Simulation summary

Crystal, Symmetry, Case, Method, Result, lab value
Ra₃PbO (radium lead oxide), P6₃/mmc, -, r²SCAN+rVV10, density 8.29 g/cm³; energy above competing phases 26 meV/atom; cohesive energy 3.60 eV/atom, -
Li-Co-Ga compound Li₂CoGa, I-4m2, -, r²SCAN, bulk modulus 60 GPa, -
SrGa2O4, Pnma, -, r²SCAN, net magnetic moment 0.00 μB/atom, -
zinc-blende ZnPo, -, -, r²SCAN+rVV10, density 7.33 g/cm³; energy above competing phases -260 meV/atom; cohesive energy 2.34 eV/atom, density = 7.2 g/cm³ (sphalerite)
ThNi₂Si₂ (thorium nickel silicide), P4/nmm, "(103) face, non-spin-polarized", r²SCAN, surface energy 1.79 J/m2, -
Sr₄Bi₃Br (strontium bismuth bromide), Pm-3m, -, "r²SCAN+rVV10, from the optical spectrum", plasma energy of the free electrons 2.59 eV, -
Ni₄InO₈ (nickel indium oxide), R-3m, "double counting: following, bands: r2scan, kelvin: 600", r²SCAN+DMFT at 600 K, resistivity's change with a tenth of the assumed scattering rate 58 %, -
LuMoC₂ (lutetium molybdenum carbide), P6₃/mmc, -, linear response in r²SCAN, electron-phonon coupling λ 1.15, -